Computed values

formula, case, method, remark, result
oxygen vacancy (V_O) in low-density amorphous InGaZnO4 (ρ = 5.24 g/cm³), 168-atom sample no. 1, HISS, a learned potential made the glass; not checked against measurements, "CTL (+2/0) depth from the CBM, most stable site at each charge 0.55 eV"
interstitial O in amorphous In-Ga-Zn-O with an In:Ga:Zn atomic ratio of 4:1:1, "at a site where it rests at charge 0 as a peroxide ion, with O bonded to In at 2.21 Å, In at 2.24 Å, and O bonded to In at 2.16 Å, In at 2.19 Å, In at 2.36 Å", HSE06 (relaxed in HSE06), "a learned potential made the glass; not checked against measurements, and a related check on crystals missed; the RPA puts such levels lower in energy; one site in one model", E_CBM - E(-2/0) 0.68 eV
interstitial O in amorphous In-Ga-Zn oxide (In:Ga:Zn = 3:1:1), "at a site where it rests at charge 0 as a peroxide ion, with O bonded to Zn at 2.01 Å, Zn at 2.01 Å, Zn at 2.09 Å, and O bonded to Zn at 1.95 Å, In at 2.42 Å, Zn at 2.46 Å", DD-PBE0, "a learned potential made the glass; not checked against measurements, and a related check on crystals missed; one site in one model", E_CBM - E(-2/0) 1.10 eV; E(-2/0) - E_VBM 2.07 eV
one Cl atom replacing one O atom in amorphous In-Zn oxide (In:Zn atomic ratio 2:1), "at an O site originally bonded to In at 2.05 Å, In at 2.10 Å, In at 2.20 Å, In at 2.34 Å", HSE06 (relaxed in HSE06), a learned potential made the glass; not checked against measurements; one site in one model; includes a lasting rearrangement of the glass, E_CBM - E(-1/+1) -1.57 eV